First-principles data

We ran HSE06 on a (010) slab of orthorhombic In2Mo3O12 (4 O termination above Mo and 2 Mo, from the bulk band edges) and found that its IP is 10.87 eV.